Computed values

We ran HSE06 on r²SCAN geometries on an O atom (bonded to 3 In and 1 Zn; 3.23 Å from the defect) at an O vacancy (charge +2; the missing O was bonded to 2 In and 1 Zn; nearest metals In at 2.2 Å, In at 2.4 Å, Zn at 2.6 Å, Zn at 3.7 Å and Zn at 3.7 Å) in a-InGaZnO4 (low density, 5.53 g/cc) (remark: such values missed their lab check; a learned potential made the glass) and found that its quadrupole coupling C_Q of ¹⁷O is -1.39 MHz.